[BEEF-vdW] Ti3Ir2Si3 (Cmcm, orthorhombic), neutral silicon-site vacancy (V_Si) (next to 2 Ir and 7 Ti), 48-atom cell, from the pure elements (remark: doubtful: it includes the strain energy of another functional's geometry): E_f = 3.73 eV
[MS-B86bl] BaPt4Pd8 (C2/m, monoclinic), neutral native platinum interstitial (Pt_i), 26-atom cell, from the pure elements (remark: doubtful: it includes the strain energy of another functional's geometry): E_f = 1.78 eV
[WC] ZrRuAu2 (P4/mmm, tetragonal), neutral gold-on-zirconium antisite defect (Au_Zr), 32-atom cell, from the pure elements (remark: doubtful: it includes the strain energy of another functional's geometry): E_f = 3.18 eV
[HSE06] Ta6WC7 (P-1, triclinic), neutral interstitial boron (B_i), 42-atom cell, from the pure elements (remark: doubtful: it includes the strain energy of another functional's geometry): E_f = 2.89 eV
[r²SCAN+SOC] MgIn5Se8 (I-4m2, tetragonal), neutral interstitial nitrogen (N_i), 28-atom cell, from the pure elements (remark: doubtful: it includes the strain energy of another functional's geometry): E_f = 2.21 eV
[SevenNet-l3i5 (machine-learned potential)] Hf2Mn3Ge (R-3m, rhombohedral), neutral manganese-site vacancy (V_Mn), 24-atom cell, from the pure elements: E_f = 1.83 eV
[PBEsol] ordered PtGe0.5Sn0.5 (Pmmn, orthorhombic), neutral platinum-on-tin antisite defect (Pt_Sn), 32-atom cell, from the pure elements: E_f = 1.57 eV
[PBEsol] Ca2Au3Zn6 (P31m), neutral Ca vacancy, 33-atom cell, from the pure elements (remark: doubtful): E_f = 3.28 eV